First-principles data

Crystal; Space group; System; Functional; Remark; Result
O3-LiMoO₂; -; -; HSE06 hybrid DFT; doubtful: it includes the strain energy of another functional's geometry; formation energy per atom -1.83 eV/atom
PtPdNi₂Si₂; P4mm; Cu_Ni defect, 1-in-8 replacement; DFT (PBEsol); -; density of states within about 0.4 eV of the Fermi energy 0.274 states/eV per atom